{"compound": "ReCa4N4", "space_group": "P-1", "method": "r²SCAN", "largest atomic moment [μB]": 0.16, "magnetisation [T]": 0.00, "lead of parallel spins over the best other order [meV per magnetic atom]": -24}
{"compound": "HfGeSe3", "space_group": "Pnma", "method": "HSE", "theoretical least direct gap [eV]": 1.33, "theoretical band gap with spin-orbit coupling [eV]": 1.27}
{"compound": "InBiS2", "space_group": "P2_1/m", "method": "r2SCAN+rVV10", "bulk modulus [GPa]": 48}
{"compound": "NdPa2O6", "space_group": "P-3m1", "method": "HSE", "density [g/cm³]": 9.46, "energy above competing phases [meV/atom]": 15}
{"compound": "Bi2O2S (bismuth oxysulfide)", "space_group": "Pnnm", "system": "Cl replacing S", "method": "the study of a defect (r2SCAN, against HSE06's band edges)", "defect's formation energy in mid-gap, under the growth that favours it [eV]": -0.68}
{"compound": "Sn2HgMgAs4", "space_group": "I-4", "system": "(100) facet", "method": "r2SCAN+rVV10", "surface energy [J/m²]": 0.7}
{"compound": "diamond cubic Si", "space_group": "Fd-3m", "system": "bands: hse06, direction: fastest, kelvin: 300, field: 100, length: 50", "method": "ensemble Monte Carlo (on r2SCAN's valleys corrected by HSE06)", "maximum drift velocity of electrons [10⁷ cm/s]": 1.07, "field at which electrons reach 90% of their maximum velocity [kV/cm]": 23, "fall of the electrons' velocity between the field of its maximum and twice that field [%]": 5, "drift velocity of electrons at 100 kV/cm [10⁷ cm/s]": 1.04, "mean energy of electrons at 100 kV/cm [eV]": 0.440, "mean velocity of electrons over their first 50 nm at 100 kV/cm [10⁷ cm/s]": 1.74}
{"compound": "Mg2NbN3", "space_group": "C2/c", "method": "r²SCAN", "electronic permittivity by r2SCAN": 6.04}
{"compound": "Ti2HfN4", "space_group": "Cmcm", "method": "r²SCAN", "net magnetic moment [μB per atom]": 0.0}
{"compound": "In2Mg6N", "space_group": "P4/mmm", "method": "GGA-PBEsol", "net magnetic moment [μB per atom]": 0.0}
{"compound": "orthorhombic barium titanate", "system": "Co in an interstitial position", "method": "a hydrogen-like model (on r2SCAN's band mass)", "remark": "a hydrogen-like estimate", "defect's donor level, below the conduction-band bottom [eV]": 0.00}
{"compound": "SnP2Se6", "space_group": "R3", "method": "the RPA on parting layers (on PBEsol's orbitals, with r2SCAN+rVV10's spacing and relaxation)", "exfoliation energy by the RPA [meV/Å²]": 15.8}
{"compound": "HgZnSeS", "space_group": "R3m", "method": "HSE", "theoretical least direct gap [eV]": 1.17, "density [g/cm³]": 6.39, "energy above competing phases [meV/atom]": 69}
{"compound": "IrCa2", "space_group": "I4/mcm", "system": "(110) facet", "method": "r²SCAN", "work function [eV]": 2.6}
{"compound": "RuAl16Ga7In8O48", "space_group": "C2", "method": "r²SCAN", "remark": "the magnetic order is undecided", "largest atomic moment [μB]": 0.61, "magnetisation [T]": 0.01, "lead of parallel spins over the best other order [meV per magnetic atom]": 0.0}
{"compound": "SrCa2Ti2O7", "space_group": "I4/mmm", "method": "HSE", "theoretical least direct gap [eV]": 3.80, "density [g/cm³]": 4.28, "energy above competing phases [meV/atom]": 35}
{"compound": "Sn2Y", "space_group": "Cmcm", "system": "(150) facet", "method": "GGA-PBEsol", "surface energy [J/m²]": 1.0}
{"compound": "Ga2PtLa", "space_group": "Cmcm", "method": "r²SCAN", "shear modulus [GPa]": 36, "Young's modulus [GPa]": 96}
{"compound": "Ti7Pb16SiO32", "space_group": "Cm", "method": "r2SCANh", "theoretical band gap with spin-orbit coupling [eV]": 3.40, "density [g/cm³]": 7.04, "energy above competing phases [meV/atom]": 104}
{"compound": "spinel Al5MgO7N", "space_group": "R3m", "method": "r²SCAN", "formation energy [eV per atom]": -3.0}
{"compound": "V4AlC3 MAX phase", "space_group": "P63/mmc", "system": "dilute Cl solute", "method": "r²SCAN", "heat of solution of Cl on C's site [eV]": 2.40, "heat of solution of Cl on C's site at saturation [eV]": 4.71, "change of volume by one atom of Cl on C's site [Å³]": 12.1}
{"compound": "RhSbTe", "space_group": "P2_13", "method": "r2SCAN+rVV10", "density [g/cm³]": 8.83, "energy above competing phases [meV/atom]": -67, "cohesive energy [eV/atom]": 4.28, "experimental value": "RhSbTe (pyrite type): density = 8.96 g/cm³ (298 K, X-ray density)"}
{"compound": "Ta3YC4", "space_group": "R-3m", "method": "r²SCAN", "net magnetic moment [μB per atom]": 0.0}
{"compound": "HfTeO5", "space_group": "P2_1/c", "method": "r²SCAN", "shear modulus [GPa]": 74, "Young's modulus [GPa]": 186}